Calculated properties

Compound & Space group & System & Theory & Remark & Surface energy [J/m²] \\
\hline
Al$_{5}$Co$_{2}$Ta(101) surface & I4/mmm, #139 & spin-restricted & r2SCAN meta-GGA & - & 2.3 \\
protactinium pentachloride(111) surface & C2/c, #15 & - & r2SCAN+rVV10 & perhaps lowered by a distortion & 0.1 \\
Fe$_{6}$GeB$_{2}$(110) surface & C2/m, #12 & - & r2SCAN meta-GGA & - & 2.0 \\
VCoSb & F-43m & (331) surface & r2SCAN meta-GGA & - & 1.4 \\
germanium ditelluride(01$\bar{1}$1) surface & P$\bar{3}$m1, #164 & - & r2SCAN+rVV10 & - & 0.3 \\
Cs$_{3}$HSe$_{2}$O$_{8}$ phase III(201) surface & - & - & r2SCAN meta-GGA & - & 0.2 \\
GaCd$_{2}$CuTe$_{4}$(101) surface & I$\bar{4}$2m, #121 & - & r2SCAN meta-GGA & - & 0.4 \\
Er$_{2}$SrS$_{4}$(101) surface & Pnma, #62 & - & r2SCAN meta-GGA & - & 0.8 \\
Ni$_{2}$Sc(210) surface & Fd$\bar{3}$m, #227 & spin-restricted & r2SCAN meta-GGA & - & 2.1 \\
GaCa$_{2}$SbS$_{5}$(011) surface & Pnma, #62 & - & r2SCAN+rVV10 & - & 0.3 \\
Ca2GaGeN & P21/m & (100) surface & r2SCAN meta-GGA & - & 0.7 \\
CaLu2O4 & Pnma & (201) surface & r2SCAN meta-GGA & may be polar & 1.4 \\
Ga3AlN4 & Pm & (011) surface & r2SCAN meta-GGA & - & 2.0 \\
ditantalum silicide(110) surface & I4/mcm, #140 & - & r2SCAN meta-GGA & - & 3.1 \\
carbon tetrafluoride(31$\bar{1}$) surface & C2/c, #15 & - & r2SCAN+D4 & - & 0.1 \\
NiTa$_{3}$B$_{3}$(041) surface & Cmcm, #63 & spin-restricted & r2SCAN meta-GGA & - & 3.5 \\
orthorhombic NiTiSi(210) surface & - & spin-restricted & r2SCAN meta-GGA & - & 2.2 \\
SrNaP(10$\bar{1}$1) surface & P$\bar{6}$2m, #189 & - & r2SCAN meta-GGA & may be polar & 0.7 \\
NiCoTb$_{3}$(10$\bar{1}$) surface & C2/m, #12 & - & r2SCAN meta-GGA & - & 0.9 \\
GaSr$_{2}$LiAs$_{2}$F$_{2}$(102) surface & P$\bar{4}$m2, #115 & - & r2SCAN meta-GGA & may be polar & 0.6 \\
HgBiSb & C2/m & (010) surface & r2SCAN+rVV10 & - & 0.4 \\
CoFe$_{2}$(213) surface & I4/mmm, #139 & - & r2SCAN meta-GGA & - & 2.9 \\
SnMnF$_{4}$(100) surface & Cmc2$_{1}$, #36 & - & r2SCAN+U & - & 0.3 \\
FeNb$_{4}$P(110) surface & I422, #97 & - & r2SCAN meta-GGA & - & 2.6 \\
Mg6Ge2Si & Immm & (015) surface & r2SCAN meta-GGA & - & 0.8 \\
C$_{7}$H$_{2}$N$_{2}$S$_{2}$F$_{3}$(010) surface & P$\bar{1}$, #2 & - & r2SCAN+rVV10 & - & 0.1 \\
ordered ZnTe$_{0.5}$Se$_{0.5}$(01$\bar{1}$8) surface & R3m, #160 & - & r2SCAN+rVV10 & - & 0.5 \\
triarsenic acid(111) surface & P$\bar{1}$, #2 & - & r2SCAN+rVV10 & - & 0.5 \\
Al$_{2}$BeSiN$_{4}$(102) surface & I$\bar{4}$2m, #121 & - & r2SCAN meta-GGA & - & 2.6 \\
silicon monoselenide(210) surface & Pnma, #62 & - & r2SCAN+rVV10 & - & 0.1 \\
RhMnTi$_{2}$(211) surface & Fm$\bar{3}$m, #225 & spin-restricted & r2SCAN meta-GGA & - & 2.9 \\
Fe4Ni5 & I4/mmm & (100) surface & r2SCAN meta-GGA & - & 2.5 \\